a-GaZnO (Ga:Zn = 5:1), O atom (bonded to 4 Ga; 3.58 Å from the defect) at an O vacancy holding one H (charge -1; as H on metal; the missing O was bonded to 2 Ga and 1 Zn; nearest metals Ga at 1.2 Å, Ga at 1.8 Å, Zn at 2.5 Å, Ga at 3.3 Å and Ga at 3.3 Å) by r²SCAN (remark: such values missed their lab check; a learned potential made the glass; metals trap two of the electrons, and in HSE06 such forms are almost never as stable as charge +1; the sign means little, as η is near 1) → ¹⁷O quadrupolar coupling constant C_Q 1.35 MHz, electric-field-gradient (EFG) asymmetry η 0.91
interstitial O in amorphous In-Ga-Zn oxide (In:Ga:Zn = 3:1:2), at a site where it rests at charge 0 as a peroxide ion, with O bonded to In at 2.12 Å, In at 2.20 Å, and O bonded to Zn at 2.03 Å, In at 2.19 Å, In at 2.27 Å by HSE06 (relaxed in HSE06) (remark: a learned potential made the glass; not checked against measurements, and a related check on crystals missed; one site in one model) → effective correlation energy U -0.15 eV